{"compound": "C2H6(a) → 2 CH3(a) over Mo(110)", "method": "harmonic transition-state theory on optB88-vdW//rev-vdW-DF2", "remark": "the same calculation in rev-vdW-DF2 missed its lab check on barriers; only an estimate, as no saddle converged", "log10 of the rate constant of the forward reaction in s⁻¹ at 200 °C": -2.9, "log10 of the rate constant of the forward reaction in s⁻¹ at 300 °C": -0.7, "log10 of the rate constant of the forward reaction in s⁻¹ at 400 °C": 0.9, "log10(k_rev/s⁻¹) at 300 °C, per site at unit coverages": -6.5, "log10 of the reaction probability per gas-surface collision at 300 °C": -12.3}
{"compound": "reaction RuH2* → RuH* + H* on Ru/Si-terminated CsCl-type RuSi(110)", "method": "harmonic transition-state theory on rev-vdW-DF2", "remark": "this method missed its lab check on barriers", "log10 of the rate constant of the forward reaction in s⁻¹ at 200 °C": 8.0, "log10 of the rate constant of the forward reaction in s⁻¹ at 300 °C": 8.9, "log10 of the rate constant of the forward reaction in s⁻¹ at 400 °C": 9.5, "log10(k_rev/s⁻¹) at 300 °C, per site at unit coverages": 12.0}
{"compound": "H atom transfer from adsorbed Ta(CH3)2 to the Si-terminated TaSi2(10-12) surface, leaving Ta(CH2)(CH3)*", "method": "harmonic transition-state theory on optB88-vdW//rev-vdW-DF2", "remark": "the same calculation in rev-vdW-DF2 missed its lab check on barriers; the barrier may be too low, as DFT didn't follow the whole path", "log10 of the rate constant of the forward reaction in s⁻¹ at 200 °C": 5.8, "log10 of the rate constant of the forward reaction in s⁻¹ at 300 °C": 7.1, "log10 of the rate constant of the forward reaction in s⁻¹ at 400 °C": 8.0, "log10(k_rev/s⁻¹) at 300 °C, per site at unit coverages": 3.2}
{"compound": "loss of one H atom from adsorbed SiH2 to the surface, forming SiH* and H*, on Si-terminated WSi2(112) in the tetragonal phase", "method": "harmonic transition-state theory on RPBE//rev-vdW-DF2", "remark": "the barrier may be too low, as DFT didn't follow the whole path", "log10 of the rate constant of the forward reaction in s⁻¹ at 200 °C": 6.4, "log10 of the rate constant of the forward reaction in s⁻¹ at 300 °C": 7.5, "log10 of the rate constant of the forward reaction in s⁻¹ at 400 °C": 8.2, "log10(k_rev/s⁻¹) at 300 °C, per site at unit coverages": 5.8}
{"compound": "the reaction Ti(cyclo[CCHCHCHCH])(CH3)2(Cp)* → Ti(CH3)2(Cp)* + cyclo[CCHCHCHCH]* on Si-terminated C54-TiSi2(111)", "method": "harmonic transition-state theory on rev-vdW-DF2", "remark": "this method missed its lab check on barriers; the path may rise further; only an estimate, as no saddle converged", "log10 of the rate constant of the forward reaction in s⁻¹ at 200 °C": 3.7, "log10 of the rate constant of the forward reaction in s⁻¹ at 300 °C": 5.3, "log10 of the rate constant of the forward reaction in s⁻¹ at 400 °C": 6.5}
{"compound": "reaction CO* → C* + O* on Si-terminated tetragonal MoSi2(112)", "method": "harmonic transition-state theory on rev-vdW-DF2", "remark": "this method missed its lab check on barriers; the surface itself rearranges", "log10 of the rate constant of the forward reaction in s⁻¹ at 200 °C": 4.2, "log10 of the rate constant of the forward reaction in s⁻¹ at 300 °C": 5.6, "log10 of the rate constant of the forward reaction in s⁻¹ at 400 °C": 6.5, "log10(k_rev/s⁻¹) at 300 °C, per site at unit coverages": 1.2, "log10 of the reaction probability per gas-surface collision at 300 °C": -4.2}
{"compound": "reaction Co(CH3NC(CH2)NCH3)(Me-amd)* → Co(Me-amd)* + CH3NC(CH2)NCH3* on Si-terminated CoSi2(111)", "system": "Me-amd: N,N'-dimethylacetamidinate", "method": "harmonic transition-state theory on r2SCAN+rVV10//rev-vdW-DF2", "remark": "the same calculation in rev-vdW-DF2 missed its lab check on barriers; the barrier may be too low, as DFT didn't follow the whole path", "log10 of the rate constant of the forward reaction in s⁻¹ at 200 °C": 4.3, "log10 of the rate constant of the forward reaction in s⁻¹ at 300 °C": 6.1, "log10 of the rate constant of the forward reaction in s⁻¹ at 400 °C": 7.4, "log10(k_rev/s⁻¹) at 300 °C, per site at unit coverages": 0.3}
{"compound": "reaction Mo(N(CH3)2)3(NH)* → Mo(HN(CH3)2)(N(CH3)2)2N* on Mo/N-terminated β-Mo2N(001)", "method": "harmonic transition-state theory on rev-vdW-DF2", "remark": "this method missed its lab check on barriers", "log10 of the rate constant of the forward reaction in s⁻¹ at 200 °C": -1.3, "log10 of the rate constant of the forward reaction in s⁻¹ at 300 °C": 1.2, "log10 of the rate constant of the forward reaction in s⁻¹ at 400 °C": 2.9, "base-10 logarithm of the reverse reaction rate constant in s⁻¹ at 300 °C": 2.9}
{"compound": "I atom transfer from adsorbed AlH(CH3)2I to the Al-terminated Al3Ta(110) surface, leaving AlH(CH3)2*", "method": "harmonic transition-state theory on RPBE//rev-vdW-DF2", "remark": "the barrier may be too low, as DFT didn't follow the whole path", "log10 of the rate constant of the forward reaction in s⁻¹ at 200 °C": 4.4, "log10 of the rate constant of the forward reaction in s⁻¹ at 300 °C": 5.7, "log10 of the rate constant of the forward reaction in s⁻¹ at 400 °C": 6.6, "log10(k_rev/s⁻¹) at 300 °C, per site at unit coverages": 4.7}
{"compound": "breakdown of Al(C2H5)3 already adsorbed on Al/Sc-terminated Al3Sc(111) into Al(C2H5)2* and C2H5*", "method": "harmonic transition-state theory on optB88-vdW//rev-vdW-DF2", "remark": "the same calculation in rev-vdW-DF2 missed its lab check on barriers", "log10 of the rate constant of the forward reaction in s⁻¹ at 200 °C": 9.7, "log10 of the rate constant of the forward reaction in s⁻¹ at 300 °C": 10.1, "log10 of the rate constant of the forward reaction in s⁻¹ at 400 °C": 10.4, "log10(k_rev/s⁻¹) at 300 °C, per site at unit coverages": 8.2, "log10 of the reaction probability per gas-surface collision at 300 °C": 0.0}
{"compound": "reaction Ru(acac)3* → Ru(CH3C(O)CHC(CH2)O)(acac)2* + H* on Ru(0001) precovered with 7.5 H per nm²", "system": "1.59 nm² cell, acac: acetylacetonate", "method": "harmonic transition-state theory on r2SCAN+rVV10//rev-vdW-DF2", "remark": "the same calculation in rev-vdW-DF2 missed its lab check on clean surfaces' barriers; may be too fast, as any rise to the separated fragments isn't counted", "log10 of the rate constant of the forward reaction in s⁻¹ at 200 °C": 13.0, "log10 of the rate constant of the forward reaction in s⁻¹ at 300 °C": 13.1, "log10 of the rate constant of the forward reaction in s⁻¹ at 400 °C": 13.1}
{"compound": "dissociation of adsorbed AlH3(N(CH3)3) into adsorbed AlH2(N(CH3)3) and an adsorbed H atom on the Al/Ni-terminated (110) surface of NiAl", "method": "harmonic transition-state theory on RPBE//rev-vdW-DF2", "log10 of the rate constant of the forward reaction in s⁻¹ at 200 °C": 12.4, "log10 of the rate constant of the forward reaction in s⁻¹ at 300 °C": 12.5, "log10 of the rate constant of the forward reaction in s⁻¹ at 400 °C": 12.6, "log10(k_rev/s⁻¹) at 300 °C, per site at unit coverages": 11.4, "log10 of the reaction probability per gas-surface collision at 300 °C": 0.0}